Calculations on a vacuum-separated HfO2 (001) slab containing 6 cation layers and constructed from the monoclinic structure (space group P21/c) (1 Zr_Hf in a bare 2×1 cell of 53 Å², dopants in the first cation layer) with PBEsol on r2SCAN+rVV10 geometries (remark: the same calculation in r2SCAN+rVV10 missed its lab check) yield a segregation energy from the film's middle (negative if favorable) of -0.153 eV per Zr.